Simulation summary

With r²SCAN+rVV10, we obtain for RbSbO3 in Pn-3 a density of 5.55 g/cm³, an energy above competing phases of -57 meV/atom and a cohesive energy of 4.24 eV/atom.
With r²SCAN+rVV10, we obtain for Cu₂MoO₄ (copper molybdenum oxide) in C2/c a density of 5.62 g/cm³, an energy above competing phases of 39 meV/atom and a cohesive energy of 5.08 eV/atom.
Calculations on FeVOF5 in P21 with PBE yield a density of 3.18 g/cm³, an energy above competing phases of 1 meV/atom, a cohesive energy of 4.86 eV/atom and a states at Fermi level of 0.23 per eV per atom.
With r2SCAN, we obtain for La3ScO6 in R3 a density of 5.90 g/cm³, an energy above competing phases of 102 meV/atom and a cohesive energy of 6.94 eV/atom.
Calculations on V2GaSn2 in Cmce with PBE yield a density of 7.58 g/cm³, an energy above competing phases of -6 meV/atom, a cohesive energy of 4.07 eV/atom and a states at Fermi level of 0.58 per eV per atom.
With r2SCAN, we obtain for ordered LiMg₀.₈Hg₀.₂ in P2/m a density of 2.79 g/cm³, a cohesive energy of 1.66 eV/atom and a states at Fermi level of 0.34 per eV per atom.
With r2SCAN, we obtain for HfLu₂CaO₄F₄ in I4̄ a density of 7.85 g/cm³ and a cohesive energy of 6.65 eV/atom.
In experiments on VNaO3 (C2/c), the density is 2.91 g/cm³ (α, monoclinic, single crystal, directly measured). With PBE, we obtain for alpha-VNaO₃ a density of 2.73 g/cm³, an energy above competing phases of -75 meV/atom and a cohesive energy of 5.50 eV/atom.
With PBE, we obtain for MgMn₂F₆ (magnesium manganese fluoride) in C2/m a density of 3.57 g/cm³, an energy above competing phases of 11 meV/atom and a cohesive energy of 4.52 eV/atom.
With r²SCAN+rVV10, we obtain for Sr2FeO3Br in P4/nmm a density of 5.12 g/cm³, an energy above competing phases of -20 meV/atom and a cohesive energy of 5.27 eV/atom.
In experiments on PbF2 (phase not stated), the density is 8.24 g/cm³ (293 K, one of two values) and the cohesive energy is 244.2 kcal/mol (experimental atomization energy per formula unit). With PBE, we obtain for PbF₂ (lead fluoride) in P6̄2m a density of 8.38 g/cm³, an energy above competing phases of 47 meV/atom and a cohesive energy of 4.08 eV/atom.
With r2SCAN, we obtain for Y2Pt2Cu15 in C2/m a density of 9.63 g/cm³, an energy above competing phases of 33 meV/atom, a cohesive energy of 4.36 eV/atom and a states at Fermi level of 0.34 per eV per atom.
With r2SCAN, we obtain for Lu₂TaO₈As in P2/c a density of 8.69 g/cm³, an energy above competing phases of 14 meV/atom and a cohesive energy of 6.51 eV/atom.
Calculations on intermetallic EuPd₂Bi₂ in P4/nmm with r2SCAN yield a density of 10.35 g/cm³, an energy above competing phases of 21 meV/atom, a cohesive energy of 3.61 eV/atom and a states at Fermi level of 0.53 per eV per atom.
With r2SCAN, we obtain for Hf₃Rh₄Ge₄ (hafnium rhodium germanide) in Immm a density of 11.50 g/cm³, a cohesive energy of 5.94 eV/atom and a states at Fermi level of 0.457 per eV per atom.
With r2SCAN, we obtain for MnNi2Ir in P4/mmm a density of 12.47 g/cm³, an energy above competing phases of 65 meV/atom, a cohesive energy of 5.09 eV/atom and a states at Fermi level of 0.92 per eV per atom.
With r2SCAN, we obtain for CrPSe3 in C2/m a density of 4.42 g/cm³, an energy above competing phases of 69 meV/atom, a cohesive energy of 3.30 eV/atom and a states at Fermi level of 0.21 per eV per atom.
With r2SCAN, we obtain for KAlW2O8 in P-3m1 a density of 4.96 g/cm³, an energy above competing phases of 11 meV/atom and a cohesive energy of 6.15 eV/atom.
Calculations on NaCeSe2 in R-3m with PBE yield a density of 4.72 g/cm³, an energy above competing phases of -69 meV/atom and a cohesive energy of 4.32 eV/atom.
Calculations on intermetallic Tm₂Au in Pnma with r2SCAN yield a density of 11.97 g/cm³ and a states at Fermi level of 0.70 per eV per atom.
Calculations on Rb₂KTaSe₄ (rubidium potassium tantalum selenide) in I4̄2m with r2SCAN yield a density of 4.19 g/cm³ and a cohesive energy of 3.87 eV/atom.
Calculations on intermetallic Y₄Cu₃Al₅ in P2/m with r2SCAN yield a density of 5.01 g/cm³, a cohesive energy of 4.30 eV/atom and a states at Fermi level of 0.67 per eV per atom.
Calculations on PbGeF₈ in R3̄ with r2SCAN yield a density of 5.94 g/cm³, an energy above competing phases of 26 meV/atom and a cohesive energy of 3.64 eV/atom.
With r2SCAN, we obtain for intermetallic Y₁₂Co₇ in Im3̄ a density of 5.41 g/cm³, an energy above competing phases of 87 meV/atom, a cohesive energy of 4.34 eV/atom and a states at Fermi level of 0.78 per eV per atom.